| Compound | Symmetry | Method | Result |
|---|---|---|---|
| Mg2Pd6H | Fm-3m | r2SCAN | interband ε2 at 0.5 eV 31; interband ε2 at 0.75 eV 23; interband ε2 at 1 eV 35; interband ε2 at 1.25 eV 21; interband ε2 at 1.5 eV 15; interband ε2 at 2 eV 15 |
| antiperovskite Sc3InC | Pm-3m | r2SCAN | interband ε2 at 3 eV 16; interband ε2 at 5 eV 9.9 |
| YAgZn4 | P6/mmm | r2SCAN | interband ε2 at 0.5 eV 84; interband ε2 at 0.75 eV 55; interband ε2 at 1 eV 37; interband ε2 at 1.25 eV 28; interband ε2 at 1.5 eV 23; interband ε2 at 2 eV 9.5 |
| Ca3Ni4Ga2 | C2/m | r2SCAN | interband ε2 at 0.5 eV 67; interband ε2 at 0.75 eV 44; interband ε2 at 1 eV 21; interband ε2 at 1.25 eV 16; interband ε2 at 1.5 eV 16; interband ε2 at 2 eV 13 |
| Mg2ZnGa | Amm2 | r2SCAN | interband ε2 at 0.5 eV 32; interband ε2 at 0.75 eV 17; interband ε2 at 1 eV 15; interband ε2 at 1.25 eV 15; interband ε2 at 1.5 eV 29; interband ε2 at 2 eV 36 |
| Y2Ru2Ga | Immm | r2SCAN | interband ε2 at 3 eV 17; interband ε2 at 5 eV 6.6 |
| Mg2Pt9Bi | P4/mmm | r2SCAN | interband ε2 at 3 eV 19; interband ε2 at 5 eV 6.3 |
| TiCoRhGa | F-43m | r2SCAN | interband ε2 at 0.5 eV 35; interband ε2 at 0.75 eV 21; interband ε2 at 1 eV 15; interband ε2 at 1.25 eV 16; interband ε2 at 1.5 eV 18; interband ε2 at 2 eV 17 |